Compound  Symmetry  Case  Functional  Remark  Result  experiment
Co-Ti compound CoTi  -  (110) surface slab, about 8 Å thick  PBEsol  -  computed bandgap 0.00 eV  -
(110)-oriented Rb₄HCl₃ surface  P4/mmm  9.7 Å film  PBEsol  -  CBM depth below vacuum 0.95 eV  -
Si₂CGe  P3m1  -  PBEsol  -  cell volume per atom 15.0 A^3/atom  -
Re-Ni compound Re₃Ni  -  (0001) surface slab, about 9 Å thick, with Pt for the outermost Ni  PW91  -  electronic density of states near the Fermi level (within about 0.2 eV) 0.623 states/eV per atom  -
Al₂In₄Te₃Se₃  -  two-dimensional structure  PBEsol  -  ΔEf -0.39 eV/atom  -
(001)-oriented B1 ZrC surface  -  11.7 Å film  PBEsol  -  surface energy 1.83 J/m2  ZrC (Fm-3m): mean surface energy 0.9 J/m²
SnSi₃Ge₂C₂  Cm  -  PBEsol  -  electronic density of states near the Fermi level (within about 0.4 eV) 0.169 states/eV per atom  -
titanium iridium oxide TiIrO₄  Cmmm  (010) surface, 9.7 Å film  r2SCAN  -  electronic density of states near the Fermi level (within about 0.2 eV) 0.465 states/eV per atom  -
(001)-oriented TiGeSi surface  C2/c  4.4 Å film  PBE  -  mean nearest-neighbor separation 2.529 Å; extent of the slab's atomic coordinates along the surface normal 2.453 Å; shortest interatomic distance 2.412 Å  -
(010)-oriented Pb₃Se₂Te surface  P2₁/m  8.8 Å film  PBEsol  -  IP 4.76 eV  -
TaNbS₃Se  P3m1  V_Se⁰ defect, 24-atom cell  rev-vdW-DF2  doubtful  electronic density of states near the Fermi level (within about 0.4 eV) 0.533 states/eV per atom  -
nickel germanide NiGe  -  (100) surface slab, about 8 Å thick  LDA  -  lattice constant a 3.428 Å; cell length b 5.677 Å; mean nearest-neighbor separation 2.322 Å; distance between the outermost atomic planes 7.062 Å  -
TaNbWSe₄S₂  Cm  two-dimensional structure, 1 layer  LDA  doubtful  CBM depth below vacuum 5.70 eV  -
B2CS  R3m  (11-20) surface, 8.7 Å film  PBEsol  -  mean nearest-neighbor separation 1.641 Å; extent of the slab's atomic coordinates along the surface normal 7.745 Å; shortest interatomic distance 1.460 Å  -
PtPdGe2  Pmc21  (010) surface, 6.2 Å film  r2SCAN  -  electronic density of states near the Fermi level (within about 0.2 eV) 0.453 states/eV per atom  -
iron nickel boride FeNiB₂  P2₁/m  (010) surface, 4.5 Å film  PBEsol  doubtful  work function Φ 5.30 eV  -
Rh-Co compound RhCo  P6₃/mmc  -  PBEsol  -  lattice constant a 2.610 Å; lattice constant c 8.313 Å; ρ 10.96 g/cc; mean nearest-neighbor separation 2.567 Å; shortest interatomic distance 2.567 Å  -
Ta2WNb3C3N3  P31m  -  PBEsol  -  ΔEf -0.86 eV/atom  -
TiZrN2  P4/mmm  neutral N vacancy (next to 4 Ti and 2 Zr), 32-atom cell, from the pure elements  PBEsol  -  defect formation enthalpy ΔHf 2.83 eV  -
tantalum chromium molybdenum carbide TaCrMoC₃  P3m1  N_C defect (next to 3 Cr and 3 Mo), under +1% of biaxial strain in the (0001) plane, 1 in 12  PBE  -  electronic density of states near the Fermi level (within about 0.4 eV) 0.452 states/eV per atom; spin polarisation in the vicinity of the Fermi level 13.68 %; total magnetic moment per cell 7.961 Bohr magnetons; maximum local spin moment 1.850 Bohr magnetons  -
hafnium molybdenum nitride HfMoN₂  P6̄m2  (112̄0) surface, 7.3 Å film  MACE-MPA-0 (machine-learned potential)  -  surface energy 1.50 J/m2  -
(001)-oriented B1 CsBr surface  -  10.8 Å film  MACE-MPA-0 (machine-learned potential)  -  surface energy 0.10 J/m2  -
TiSn2S6  C2/m  sheet, 2 layers  PBE+D3(BJ)  -  CBM depth below vacuum 5.85 eV  -
Ga2PSb  Pmn21  (100) surface, 8.3 Å film  HSE03  -  computed bandgap 1.72 eV  -
Ag2CuAl2  Immm  (010) surface, 3.9 Å film  r2SCAN  doubtful: it includes the strain energy of another functional's geometry  surface energy 1.21 J/m2  -
Cu-Sn compound Cu₃Sn  Pmmn  (100) surface, 6.5 Å film  r2SCAN  -  electronic density of states near the Fermi level (within about 0.2 eV) 0.369 states/eV per atom  -
HfTiO4  C2/m  (001) surface, 13.1 Å film  PBE  -  IP 6.68 eV  -
(100)-oriented Al₅P₂As₃ surface  I4̄m2  5.9 Å film  r2SCAN  -  IP 5.64 eV  -
lead sulfide PbS  -  (110) surface slab, about 8 Å thick  LDA  -  IP 4.89 eV  -
Li2TaNbO6  R3  -  PBE  -  cell volume per atom 11.5 A^3/atom  -
PtNiGeSi  P2₁/m  -  PBE  -  lattice constant a 5.379 Å; cell length b 3.576 Å; lattice constant c 6.090 Å  -
pyrite-type PdAs₂  -  Oᵢ⁰ defect, 24-atom cell, Pd-rich  r2SCAN  doubtful: it includes the strain energy of another functional's geometry  defect formation enthalpy ΔHf 0.57 eV  -